Computed values

At the time-dependent r2SCAN level, TiVC2 (space group R-3m) shows a main EELS peak energy (TDDFT) of 24.9 eV. At the r²SCAN level, the (21-32) surface of SrHgZn4 (space group P-6m2) shows an E_surf of 0.8 J m⁻². At the r²SCAN level, YScAl2O6 (space group #164) shows a heat of formation of -3.5 eV/atom. At the r²SCAN level, the (111) surface plane of WFe2Zn (space group #225) shows an E_surf of 2.7 J m⁻². At the Boltzmann equation in r2SCAN level, PdPtS2 (space group P42/m) (temperature: 300) shows a r²SCAN-calculated mean κph at 300 K of 22.7 W m-1 K-1, a lattice contribution to the thermal conductivity along the least conducting axis at 300 K, calculated by solving the BTE with the r²SCAN functional of 22.46 W m-1 K-1, a r2SCAN Boltzmann-transport lattice thermal conductivity anisotropy (highest/lowest direction) at 300 K of 1.03, a mean phonon Γ/ω at 300 K (r2SCAN BTE) of 0.20 % and a proportion of κL due to wave-like phonon tunnelling at 300 K (Boltzmann equation, r2SCAN) of 0.00 %. At the r2SCAN+rVV10 level, Ba8InGaSb6O24 (space group #119) shows a total magnetic moment per atom of 0.0 μB/atom. At the r2SCANh level, Li5Sc4WIr4AuSn5 (space group #82) shows an ε_inf of 16.24, a frequency of the lowest Γ-point optical mode of 82 cm-1 and a wavenumber of the highest vibrational mode at the Brillouin zone center with TO–LO splitting of 406 cm-1. According to r²SCAN, Ca2C12HF (space group #187) has a total magnetic moment per atom of 0.0 μB/atom. At the r²SCAN level, Ag2CdTiTe4 (space group I-42m) shows a shear elastic modulus of 10 GPa and a modulus of elasticity of 27 GPa. At the G₀W₀@r2SCAN (with r2SCAN's spin-orbit coupling added) level, MgTe (space group F-43m) shows a calculated direct bandgap Eg,dir (G0W0 with SOC) of 3.93 eV and a calculated difference between the direct and fundamental band gaps (G0W0+SOC) of 0.00 eV. At the r2SCAN+U+rVV10 level, GeVF8 (space group #53) shows an atomic volume of 12 Å³ per atom. According to r²SCAN, RhTl3 (space group #62) has a total magnetic moment per atom of 0.0 μB/atom. At the TASK level, CsKPdP2 (space group #63) shows a calculated E_gap of 1.4 eV. At the Boltzmann equation in PET-OMat, on a structure that the potential relaxed and DFT didn't level, Ba2NiMoO6 (space group #225) (temperature: 300) shows a coherence fraction κC/κL at 300 K (MLIP, BTE) of 5.12 %, a MLIP-BTE ratio of four-phonon to total scattering for heat-conducting modes at T = 300 K of 8.8 %, a mean free path above which phonons carry half of the heat at 300 K (Boltzmann transport, machine-learned potential) of 25.8 nm, a κ_lat (a axis, 300 K, MLIP-BTE) of 5.60 W m-1 K-1, a κ_lat along the b axis at 300 K from the phonon Boltzmann equation with a machine-learned potential of 5.60 W m-1 K-1 and a κL along c at 300 K (MLIP-BTE) of 5.60 W m-1 K-1. According to r2SCAN+rVV10, BaHgTe2 (space group #122) has a heat of formation of -1.0 eV/atom. At the an independent-particle absorption spectrum (r2SCAN+rVV10, shifted to HSE06's gap) level, KLaP2S6 (space group #14) shows a static birefringence Δn (IPA) of 0.104, a spread of the absorption onset energy E_onset between polarisations of 0.06 eV, an independent-particle refractive index in the long-wavelength limit of 2.28, a high-frequency dielectric constant ε∞ in the independent-particle approximation of 5.18 and a calculated blueshift of the optical absorption onset from the electronic band gap of 0.07 eV. According to r2SCANh, BeZnP4 (space group #19) has an ε_inf of 8.26, a frequency of the lowest Γ-point optical mode of 67 cm-1 and a wavenumber of the highest vibrational mode at the Brillouin zone center with TO–LO splitting of 600 cm-1. According to an optimally tuned hybrid with spin-orbit coupling, Te2SO7 (space group #31) has a calculated E_gap of 5.5 eV. At the r2SCANh level, BaLaGaTiO6 (space group #216) (remark: without LO-TO splitting) shows a highest Γ-point phonon frequency of 794 cm-1. According to r²SCAN, Co3TiO8 (space group #14) has a bulk modulus B of 241 GPa. According to r2SCAN+rVV10, the (11-20) surface of SbAsTe3 (space group R3m) has an E_surf of 0.5 J m⁻². According to r²SCAN, Pd3USe4 (space group Pm-3n) has an orientationally averaged coefficient of linear thermal expansion αL at 300 K from fully quasiharmonic r²SCAN calculations of 7.8 10⁻⁶/K, a r²SCAN fraction of the positive part of CTE(300 K) compensated by modes with γi < 0 of 14 % and an estimated high-T (∂P/∂T)_V from r2SCAN of 2.14 MPa/K. At the r2SCAN, for the best-conducting or the mean polarisation level, Hf3TaC2N2 (space group #166) shows an Epl of the lowest plasmon mode (best-conducting or average polarization) of 2.66 eV. According to r2SCAN+rVV10, LaTe3S (space group #129) has a heat of formation of -1.2 eV/atom. According to r²SCAN, the (110) surface plane of Na4Al2TaNbO10 (space group #6) has an E_surf of 1.3 J m⁻². According to r2SCAN+rVV10, Na2Ca2N (space group #164) has a crystallographic density Dx of 1.63 g/cm³, an energy above the lowest-energy combination of other phases of 13 meV per atom, an E_coh of 2.84 eV/atom and a DOS(EF) of 0.34 per eV per atom. At the GW (G₀W₀@r2SCAN) level, 2H-GeSi (start: r²SCAN) shows a calculated E_gap of 1.1 eV. Measurements on Si0.5Ge0.5 (alloy, amorphous) find an optical gap of 1.43 eV (film, hydrogenated a-Si,Ge:H, about 50 at.% Ge, magnetron sputtered, Tauc plot). At the r²SCAN level, the (11-22) surface plane of Ti6ON (space group #163) shows an E_surf of 2.0 J m⁻². According to phonons at Γ and the response to a field (r2SCAN), Ru2HfSi (space group #225) (temperature: 900, bands: hse06, carriers: electrons, doping: 19) has an ε_static as supplied to AMSET of 53.6 and a ħω_po of 37 meV. According to r²SCAN, filled skutterudite CeFe4P12 (space group #204) has a bulk modulus B of 169 GPa. In the lab, it shows a bulk modulus of 162 GPa (filled skutterudite, high-pressure X-ray diffraction). At the r²SCAN level, the (312) surface of EuDy2Ta2WN6 (space group Cmcm) shows a WF of 3.3 eV. At the r²SCAN level, Sc3HfN4 (space group Pm-3m) shows a crystallographic density Dx of 6.73 g/cm³, an energy above the lowest-energy combination of other phases of 8 meV per atom and a DOS(EF) of 0.14 per eV per atom.